bare (111)-oriented Al, band of the Al-F stretch of F bonded to Al and Mo (mixed with the Mo-F stretch of F bonded to Mo; the higher in wavenumber of 2 such; one mode per cell) at the reacting site after the step MoF6 → MoF5* + F*, lateral cell size 1.1 nm² / GGA-PBEsol (remark: such values missed their lab check in r2SCAN+rVV10; the product may have lower forms) / harmonic frequency ω: 559 1/cm
the reaction Ni(CH2CHCH2)(Cp)* → Ni(CH2CHCH)(Cp)* + H* on Ni/Si-terminated NiSi(111) precovered with 7.8 Ni per nm², 1.16 nm² cell / RPBE//rev-vdW-DF2 (remark: the barrier may be far too high, as the path may not begin at the reactant's lowest pose; the clean surface was searched harder than the layer; it binds differently on the clean surface) / ΔEa,app (covered − clean), with gas-phase reference states: -1.59 eV
HfO2 [Pca21], Al on Hf's site next to a vacancy of O, charge 0, spin 1/2, on the O site with 4 Hf at a mean 2.18 Å, about C1 symmetry, nucleus: O with 4 Hf at 2.12 to 2.32 Å, 4.12 Å from the atom with the most spin / r2SCAN on HSE06 geometries (remark: the electron may be partly the host's own; the sign means little, as η is near 1) / eQV_zz/h at the ¹⁷O nucleus: -1.15 MHz
amorphous In-Zn oxide (In:Zn = 5:1), O atom (bonded to 4 In at 2.10 to 2.40 Å), defect-free, quenched sample 3 / r²SCAN (remark: such values missed their lab check; a learned potential made the glass) / C_Q(¹⁷O): -2.38 MHz / EFG tensor asymmetry: 0.64
amorphous indium-zinc oxide (1:5 In:Zn), O atom (bonded to 1 In and 3 Zn; 3.04 Å from the defect) at an O vacancy with one H 2.7 Å away (charge -1; as H on metal; the missing O was bonded to 4 Zn; the metals nearest to the vacant site are Zn at 1.6 Å, Zn at 1.7 Å, Zn at 1.7 Å, Zn at 2.8 Å and Zn at 3.1 Å) / r²SCAN (remark: not checked against measurements; a learned potential made the glass; metals trap two of the electrons, and in HSE06 such forms are almost never as stable as charge +1; without the cell's charged background, about 0.2 eV higher per unit of positive charge; with the core hole its sign may differ) / initial-state O 1s core-level binding energy shift relative to the O average in the defect-free film: -0.05 eV / initial-state O 1s core-level binding energy shift relative to the same atom in the defect-free structure: -0.21 eV
reaction AlH(CH3)2* → Al(CH3)2* + H* on Al-terminated γ-TiAl(110) precovered with 3.7 CH3CH(CH3)O per nm², simulation cell of 1.37 nm² in the surface plane / rev-vdW-DF2 (remark: this method puts whole depositions too far uphill; an adsorbed state may be short-lived; the layer rearranges into a higher form than its reference, and a lower one may exist; the search may have missed a lower arrangement of the layer) / surface reaction energy ΔE, each adsorbate in its own cell: -0.95 eV
γ-polytype InSe (R3m) where Cl occupies 2% of the Se sites, dopant density 3.4 × 10²⁰ cm⁻³, bulk layered crystal, neutral periodic doping, site neighboring 3 In on the upper (+z) half of its layer, lattice not relaxed after doping (undoped r2SCAN+rVV10), without SOC / r2SCAN on r2SCAN+rVV10 geometries (remark: not checked against measurements) / energy shift of the top of the valence band on doping, with the cores of the host atoms lined up: -0.035 eV / VBM spectral weight: 98 % / VBM weight on Cl: 0.3 % / ΔE_CBM (doped minus undoped, host cores aligned): -0.056 eV / Bloch character retained by the conduction band edge: 98 % / Cl contribution to the conduction band minimum: 0.9 %
the gas-phase ion-pair formation e⁻ + TePh2 → TePh⁻ + Ph⁺ + e⁻ / ωB97M-V//ωB97X-D3(BJ) (remark: not checked against measurements) / minimum energy thermochemically required for the reaction at 0 K: 8.70 eV